Calculated properties

HSE06 on r2SCAN+rVV10 geometries run on Pca2_1 ZrO2 (011) slab in vacuum (8 cation layers), polar axis c, with 1 × (O replaced by N on the positive face and O replaced by F on the negative face) per 38 Å² cell (remark: not checked against measurements) finished: vacuum level at the polarization's positive face minus that at its negative face = -0.17 eV
PBEsol on r2SCAN+rVV10 geometries run on Pca2_1 Hf0.5Zr0.5O2 (101) slab in vacuum (16 cation layers), polar axis c, Hf and Zr in alternate planes, bare (remark: not checked against measurements; it may have no barrier to the lower form; only metastable) finished: vacuum level at the polarization's positive face minus that at its negative face = -3.67 eV